1. MoSi2 (I4/mmm), (211) surface, outer planes as cut: Si/Si/Mo/Si at depths of 0.0/0.5/0.9/1.4 Å, axes: 3.2 × 3.2 × 7.9 Å: r²SCAN+rVV10//rev-vdW-DF2 (remark: not checked against measurements) work function φ 5.15 eV; vs experiment: MoSi2 (I4/mmm): work function = 4.73 eV
2. scandium-doped ZrO2, monoclinic P21/c polymorph, 6.25% cation-site substitution, 1.56% of O sites vacant as compensation, stress-free, Zr30Sc2O63 SQS supercell, one configuration: r2SCAN (remark: not checked against measurements) orientationally averaged ε_∞ 4.80